DFT results

We ran HISS on Pd substituting for Pt in Pt2CuIn4 (R-3m) (1 in 8) and found that its density of states within about 0.4 eV of the Fermi level is 0.368 states/eV per atom. We ran r2SCAN+SOC on a neutral Hf-on-Ti antisite (next to 4 C and 2 N) in TiHfCN (Pmm2) (32-atom cell) and found that its density of states within about 0.4 eV of the Fermi level is 0.266 states/eV per atom. When the neutral Hf_Ag defect in Hf5AgSn3 (P6_3/mcm, no. 193) (36-atom host supercell) is calculated with r²SCAN, the density of states within about 0.4 eV of the Fermi level is 0.659 states/eV per atom. We ran PBEsol+D3(BJ) on CaAuBi (R-3m, no. 166) and found that its density of states within about 0.4 eV of the Fermi level is 0.215 states/eV per atom. When ScRuNiZn (F-43m, no. 216) is calculated with r²SCAN, the density of states within about 0.4 eV of the Fermi level is 0.638 states/eV per atom. When ordered Ba0.5Sr1.5Zn4AlSn3 (Fmm2, no. 42) is calculated with r2SCAN+SOC (remark: doubtful), the density of states within about 0.4 eV of the Fermi level is 0.210 states/eV per atom. When IrRh (R-3m, no. 166) is calculated with HSE06, the density of states within about 0.4 eV of the Fermi level is 0.829 states/eV per atom. When ordered Nb2Se1.5S1.5 (Pm, no. 6) is calculated with HISS+SOC, the density of states within about 0.4 eV of the Fermi level is 0.294 states/eV per atom. We ran MGGAC on the neutral Vac_Al defect (site 8 of 8) in TiMo2Al8 (Cm, no. 8) (33-atom host supercell) and found that its density of states within about 0.4 eV of the Fermi level is 0.352 states/eV per atom. When CaMgHg2Al2 (C2/m, no. 12) is calculated with r²SCAN, the density of states within about 0.4 eV of the Fermi level is 0.326 states/eV per atom. When the Li_Au defect in Zr3Au (P4/mmm, no. 123) (1 of 8 replaced) is calculated with r2SCAN+SOC, the density of states within about 0.4 eV of the Fermi level is 0.822 states/eV per atom. When the In_Cd defect in BaPt2Cd4 (P4_2/mnm, no. 136) (1 of 16 replaced) is calculated with HISS, the density of states within about 0.4 eV of the Fermi level is 0.277 states/eV per atom. We ran MGGAC on Ba3Ir4Ge16 (Fmmm, no. 69) and found that its density of states within about 0.4 eV of the Fermi level is 0.413 states/eV per atom. When a neutral Cu-on-Au antisite (next to 3 Bi, 2 Cu and 3 Sn) in Au2Cu2Sn3Bi (P3m1) (32-atom cell) is calculated with GGA-PBEsol, the density of states within about 0.4 eV of the Fermi level is 0.412 states/eV per atom. When WRu12 (Im-3, no. 204) is calculated with HSE06, the density of states within about 0.4 eV of the Fermi level is 0.884 states/eV per atom. When YPtGa4 (Cmcm) is calculated with GGA-PBEsol, the density of states within about 0.4 eV of the Fermi level is 0.278 states/eV per atom, the shear modulus (Hill average) is 42.49 GPa, the Young's modulus (Hill average) is 112.0 GPa, the Poisson's ratio (Hill average) is 0.317, the longitudinal speed of sound in a polycrystal is 4.261 km/s and the transverse speed of sound in a polycrystal is 2.204 km/s. We ran rev-vdW-DF2 on the Sb_Sn defect in α-SnO (P4/nmm, no. 129) (x_Sb = 12.5%) and found that its density of states within about 0.4 eV of the Fermi level is 0.143 states/eV per atom. When Hf2Ge (I4/mcm, no. 140) is calculated with LDA, the density of states within about 0.4 eV of the Fermi level is 0.442 states/eV per atom. When the neutral Sn_Pd defect (next to 3 Sn and 6 Y) in YPdSn (P31m, no. 157) (27-atom host supercell) is calculated with r2SCAN+SOC, the density of states within about 0.4 eV of the Fermi level is 0.377 states/eV per atom. When the Zn_Cu defect in NbPtCu4 (F-43m, no. 216) (1 of 16 replaced) is calculated with HISS, the density of states within about 0.4 eV of the Fermi level is 0.325 states/eV per atom. When TiNbPt6 (P4/mmm, no. 123) is calculated with r²SCAN, the density of states within about 0.4 eV of the Fermi level is 1.004 states/eV per atom. When the S_O defect in Y3InO (P6_3/mmc, no. 194) (1 of 6 replaced) is calculated with HSE06, the density of states within about 0.4 eV of the Fermi level is 0.737 states/eV per atom. When the Fe_Co defect in CrMn2Co (Fm-3m, no. 225) (1 of 8 replaced) is calculated with BEEF-vdW (remark: doubtful), the density of states within about 0.4 eV of the Fermi level is 0.529 states/eV per atom, the spin polarisation near the Fermi level is 35.23 %, the net spin moment of the cell is 38.77 μB and the largest spin moment on one atom is 2.888 μB. We ran BEEF-vdW on HfCo4Zn8 (C2/m, no. 12) and found that its density of states within about 0.4 eV of the Fermi level is 0.691 states/eV per atom, its spin polarisation near the Fermi level is -30.16 % and its largest spin moment on one atom is 1.118 μB. We ran HSE06 on the Ge_Si defect (site 3 of 7) in MoSi7C8 (P3m1, no. 156) (x_Ge = 14.3%) and found that its density of states within about 0.4 eV of the Fermi level is 0.076 states/eV per atom. When the neutral Vac_P defect in Ba4GeP (Fddd, no. 70) (24-atom host supercell) is calculated with HSE06, the density of states within about 0.4 eV of the Fermi level is 0.543 states/eV per atom. We ran HSE06 on the Fe_Co defect (site 8 of 8) in Ir3Rh5Co8 (P3m1, no. 156) (x_Fe = 12.5%) (remark: doubtful: the cell isn't fully relaxed) and found that its density of states within about 0.4 eV of the Fermi level is 0.502 states/eV per atom, its spin polarisation near the Fermi level is -21.73 %, its net spin moment of the cell is 23.38 μB and its largest spin moment on one atom is 3.403 μB. When Zr2AgIn (P4/mmm, no. 123) is calculated with v2-sregTM, the density of states within about 0.4 eV of the Fermi level is 0.816 states/eV per atom. We ran GGA-PBEsol on the Zn_Ga defect in ordered In0.5Ga0.5Sn (P4/mmm, no. 123) (1 of 8 replaced) (remark: doubtful: the cells may differ in a second way, such as a distortion that only some of them made, so their differences needn't come from the stated change) and found that its density of states within about 0.4 eV of the Fermi level is 0.471 states/eV per atom. We ran r²SCAN on the Te_Se defect (site 1 of 2) in Y4AsSe3 (Cmmm, no. 65) (1 of 12 replaced) and found that its density of states within about 0.4 eV of the Fermi level is 0.398 states/eV per atom. We ran HSE03 on the neutral Vac_Si defect (next to 3 Mn, 1 Si and 5 Y) in Y2MnSi2 (C2/m, no. 12) (30-atom host supercell) and found that its density of states within about 0.4 eV of the Fermi level is 0.413 states/eV per atom, its net spin moment of the cell is 0.054 μB and its largest spin moment on one atom is 3.988 μB. When the Zr_Nb defect in A15 Nb3In (1 of 24 replaced) is calculated with BEEF-vdW, the density of states within about 0.4 eV of the Fermi level is 1.257 states/eV per atom.